Q: What does PBEsol give for FeTi4 (I4/m, #87)?
A: The softest optical mode frequency at q = 0 (negative if unstable) is 93.09 cm^-1.

Task: estimate the PBEsol result for MgBa2Se2I2 (I4/mmm, #139) (on the lattice of Ba2MgS2I2).
Answer: softest optical mode frequency at q = 0 (negative if unstable) 53.64 cm^-1, average electronic part of the relative permittivity 5.442, static refractive index n(0) averaged over directions 2.333 and optical birefringence (extraordinary minus ordinary) 0.002

Task: estimate the PBEsol result for RbTlTe (R3m).
Answer: softest optical mode frequency at q = 0 (negative if unstable) 63.01 cm^-1, average electronic part of the relative permittivity 6.601 and static refractive index n(0) averaged over directions 2.569

Task: estimate the LDA result for ordered Cd0.2Zn0.8S0.8Se0.2 (I-4m2, #119).
Answer: softest optical mode frequency at q = 0 (negative if unstable) 52.08 cm^-1

Task: estimate the r2SCAN result for YAlO2S (P4mm) (on the lattice of BiAlO2S).
Answer: softest optical mode frequency at q = 0 (negative if unstable) 186.2 cm^-1

Task: estimate the r2SCAN result for BaAg2SnS2Se2 (C2) (+2% biaxial strain in the (001) plane).
Answer: softest optical mode frequency at q = 0 (negative if unstable) 36.85 cm^-1

Task: estimate the PBEsol result for corderoite (Hg3S2Cl2) (I213).
Answer: softest optical mode frequency at q = 0 (negative if unstable) 23.37 cm^-1, average κL at 300 K 0.451 W/(m K) and average lattice thermal conductivity of the isotopically pure crystal at 300 K 0.451 W/(m K)

Q: What does r2SCAN give for TaSb4 (C2/c, #15)?
A: The softest optical mode frequency at q = 0 (negative if unstable) is 54.96 cm^-1.

Q: What does PBEsol give for zirconium orthosilicate (I4_1/amd, #141) (+3% biaxial strain in the (110) plane)?
A: The softest optical mode frequency at q = 0 (negative if unstable) is 145.7 cm^-1, the average electronic part of the relative permittivity is 4.263 and the static refractive index n(0) averaged over directions is 2.065.
As measured, unstrained ZrSiO4 (zircon, I41/amd) has an electronic permittivity of 3.84 (at optical frequencies, approximate) and a refractive index of 1.923 (white light).

Q: What does SevenNet-l3i5 (machine-learned potential) give for AlTlZnSeTe3 (P1, #1)?
A: The softest optical mode frequency at q = 0 (negative if unstable) is 48.74 cm^-1.

Q: What does PET-MAD-S 1.6 (machine-learned potential) give for ordered Cd0.8Hg0.2S0.2Se0.8 (R3m, #160) (+1.6% biaxial strain in the (0001) plane, other dimensions held)?
A: The softest optical mode frequency at q = 0 (negative if unstable) is 21.00 cm^-1.

Task: estimate the r2SCAN+D3(BJ) result for strontium metavanadate (C2/m, #12).
Answer: softest optical mode frequency at q = 0 (negative if unstable) 93.38 cm^-1, average electronic part of the relative permittivity 4.663 and static refractive index n(0) averaged over directions 2.159